Crystal	Space group	System	Functional	Remark	Result
the reaction Rh(CF3C(O)CC(CF3)O)* → Rh* + CF3C(O)CC(CF3)O* on Rh(111)	-	-	harmonic transition-state theory on RPBE//rev-vdW-DF2	-	log10 of the forward rate constant in s⁻¹ at 200 °C 10.3; log10 of the forward rate constant in s⁻¹ at 300 °C 10.8; log10 of the forward rate constant in s⁻¹ at 400 °C 11.2; 300 °C reverse rate constant per site at unit coverages, log10(k/s⁻¹) 10.5
the gas-phase dissociation EtCpH → C6H7 (SMILES [CH2]C1=CC=CC1) + CH3	-	parent molecule: 1-ethylcyclopentadiene	B2GP-PLYP-D3(BJ)//ωB97X-D3(BJ)	not checked against measurements; spin-contaminated	BDE(0 K) 2.93 eV
a-InGaZnO4 (cooling rate 270 K/ps)	-	O atom (bonded to 2 Ga and 1 Zn at 1.84 to 2.02 Å), defect-free quenched configuration #5	r²SCAN	such values missed their lab check; a learned potential made the glass	¹⁷O QCC (C_Q) 2.97 MHz; quadrupolar asymmetry 0.71
hexagonal B3Rh7	No. 186	-	rev-vdW-DF2	not checked against measurements	heat of formation at 298 K from harmonic phonons -0.246 eV/atom
SiO2(101) (α-cristobalite, 4.9 single silanols per nm² as prepared) after adsorption of HF to a coverage of 2.5 per nm²	-	A = 1.63 nm² per surface cell	r2SCAN+rVV10	-	mean net atomic charge (Bader) of added H with 1 O neighbours 0.63 e; average H–O bond length of added H bonded to 1 O 0.973 Å
HF attack on a SiH2F-GeH3 cluster representing SiGe with Si–Ge bond rupture in aqueous medium	-	plus 3 explicit H2O, etchant conc. 1 M, proceeding associatively	ωB97M-V/SMD//B3LYP-D4	this method missed its lab check; the change with temperature is unreliable; ωB97M-V's barriers for Ge and SiGe are far above those from measured etch rates	Δ‡G at 80 °C (greatest increase from the reactants or any preceding local minimum) 78.7 kJ/mol; log10 of the per-bond transition state theory rate in s⁻¹ at 80 °C in 1 M etchant 1.2
gas-phase dissociative ionization e⁻ + TiCp2Me → TiCp2⁺ + CH3 + 2 e⁻	-	-	PBE0-D3(BJ)//ωB97X-D3(BJ)	not checked against measurements	thermochemical threshold at 0 K 7.80 eV
In-Ga-Zn oxide (amorphous, 3:1:2 metal atomic ratio)	-	O vacancy holding one H (charge 0; as H on metal; the missing O was bonded to 3 In; nearest metals In at 2.0 Å, In at 2.2 Å, In at 2.4 Å, Zn at 3.4 Å and Zn at 3.5 Å)	r²SCAN	not checked against measurements; a learned potential made the glass; it may ionize in a larger cell; this form is never the stable one in HSE06	RMS field spread σ_B of the whole In, Ga and H EPR hyperfine pattern about its center of gravity 707.9 mT; standard deviation of the full EPR spectrum due to In, Ga and H hyperfine splittings excluding the largest-contributing nucleus 83.2 mT; normalized participation ratio of the spin density (~170-atom cell) 0.030
amorphous Al2O3 with 7.2 OH per nm²	-	reaction MoCl5 → MoCl4* + Cl* at a full inhibitor layer of pivalic acid (bound by tBuCOOH + OH* → C5H9O2* + H2O; 3.6 per nm²), less one molecule per cell,, 1.11 nm² cell	r2SCAN+rVV10	not checked against measurements; from a constrained structure, not a true saddle; one patch of a glass that a learned potential made; the constraint may raise the top; the slab has a lower form	ΔE_TS (vs. separated reactants) -0.17 eV; surface reaction barrier starting from the adsorbed state 0.61 eV; change in transition-state energy due to the inhibitor (inhibited − uninhibited, most favorable site on each) 1.59 eV
bare (110) face of tungsten	-	reaction [C6H13S]* + Hf(NMe2)4 → NMe2* + [C6H13S]Hf(NMe2)3 (Hf(NMe2)4 = tetrakis(dimethylamido)hafnium) at a full inhibitor layer of hexanethiol (bound by HexSH → C6H13S* + ½ H2; 6.1 per nm²), less one molecule per cell,, at a gas pressure of 10 Pa, in a 1.48 nm² simulation cell	transition-state theory on rev-vdW-DF2//r2SCAN+rVV10	not checked against measurements; from a constrained structure, not a true saddle; the reference layer relaxed to a lower form; with estimated vibrations	log10 of the surface reaction rate constant relative to the adsorbed state, k in s⁻¹, T = 250 °C -57.7
ethylcyclopentadienyl (EtCp) adlayer on Ru(10-15)	-	lateral cell area: 1.35 nm²	RPBE//rev-vdW-DF2	not checked against measurements; a forced packing, past saturation	mean reaction energy per adsorbate for forming the adlayer from CH4(g) and H2(g), at 3.7 nm⁻² 8.04 eV; mean reaction energy per adsorbate for forming the adlayer from CH4(g) and H2(g), at 4.4 nm⁻² 8.68 eV
amorphous In-Ga-Zn oxide (In:Ga:Zn = 5:1:6)	-	Zn atom (bonded to 5 O at 2.00 to 2.24 Å), defect-free, quenched sample 4	r2SCAN with semicore states	such values missed their lab check; a learned potential made the glass	⁶⁷Zn C_Q 18.6 MHz
two-atom system of uncharged B and Se in free space	-	lowest electronic state found, relative to the separated-atom limit	scalar-relativistic r2SCAN	not checked against measurements	E_int at R = 0.1 Å 11781.3 eV; E_int at R = 0.125 Å 8149.4 eV; E_int at R = 0.15 Å 5880.7 eV; E_int at R = 0.2 Å 3349.9 eV; E_int at R = 0.25 Å 2105.6 eV; E_int at R = 0.3 Å 1430.3 eV
In-Ga-Zn oxide (amorphous, 2:1:1 metal atomic ratio)	-	O atom (bonded to 1 In, 1 Ga and 2 Zn; 2.67 Å from the defect) at an O vacancy (charge +2; the missing O was bonded to 2 In and 1 Ga; nearest metals In at 2.2 Å, Ga at 2.7 Å, Zn at 2.7 Å, In at 2.7 Å and Zn at 3.0 Å)	HSE06 on r2SCAN geometries	such values missed their lab check; a learned potential made the glass	¹⁷O QCC (C_Q) -1.78 MHz
Al adatom on Al-terminated L12 Al3Sc(210)	-	non-reconstructed surface, lowest-γ termination	PBEsol	not checked against measurements; this ideal face wouldn't be stable in equilibrium	E_f^eff at 300 °C (relative to stoichiometric bulk) -0.26 eV
GaP	-	interstitial Zn atom (Zn_i), net charge +2 e	HSE06 (partly with r2SCAN force constants) + T-matrix	not checked against measurements; the defect's scattering is probably a little low; a weak resonance can come from the cell's size	frequency of resonant phonon scattering 2.3 THz
wurtzite AlN with 4.17% Mg and 4.17% Hf on the cation sublattice	-	stress-free, Al44Mg2Hf2N48 SQS supercell, one configuration	HSE06	the same calculation in r2SCAN+rVV10 missed its lab check	in-plane optical dielectric constant (perpendicular to c) 4.24; electronic dielectric constant along [0001] 4.45
Cu3Au-type InMg3	-	-	RPBE + Boltzmann transport with electron-phonon scattering	the same calculation in r2SCAN missed its lab check on Hall coefficients for a constant mean free path; may not be converged; the functionals disagree on the Hall coefficient's sign	ordinary low-field Hall coefficient R_H at 295 K (negative for electrons) -0.147 ×10⁻¹⁰ m³/C; phonon-limited Hall mobility μ_H at 295 K 2.4 cm² V⁻¹ s⁻¹
gaseous InMe2(OPh)	-	-	PBE0-D3(BJ)	-	In-C bond distance, center to ligand 2.133 Å; In-O bond distance, center to ligand 2.039 Å; q_IAO of the central In 1.12 e; net Bader charge on the In center 1.39 e
CCN adsorbed on Ru/Si-terminated CsCl-type RuSi(110)	-	-	rev-vdW-DF2	this method missed its lab check	ΔE_f (vs. CH4(g), NH3(g), H2(g)) 4.54 eV
gaseous ZrI3	-	name: zirconium triiodide	CCSD(T)//ωB97X-D3(BJ)	not checked against measurements; a ground state's spin is unsure	adiabatic EA 1.76 eV
cyclo[CH2CH2CH2CH2CH2] adsorbed on Al-terminated RuAl(100)	-	-	rev-vdW-DF2	this method missed its lab check on binding energies	harmonic free energy of adsorption at 10 Pa and 200 °C 0.71 eV; harmonic free energy of adsorption at 10 Pa and 300 °C 0.94 eV; harmonic free energy of adsorption at 10 Pa and 400 °C 1.17 eV
N dangling bond (back-bonded to two Si atoms) with added H near the Si3N4/Si(001) interface	-	0.7 Å deep in Si, measured from interface 1	r²SCAN	one site in one model; one charge is only metastable; a lower structure may be missing; includes a wider rearrangement of the stack; the same calculation in HSE06 missed its lab check	thermodynamic charge-state transition energy (+2/0) from the top of the silicon valence band -0.16 eV
the reaction Rh(acac)(CO)2(g) + 2 SiH2Cl2(g) → RhSi(s) + CH3CCH(g) + SiCl2(g) + CH2CO(g) + 2 CO(g) + 1/2 H2(g) + 2 HCl(g) + H2O(g)	-	acac: acetylacetonate	ωB97M-V with measured sublimation enthalpies and rev-vdW-DF2's formation energy of the solid	this method missed its lab check	ΔH_298K for the reaction 4.25 eV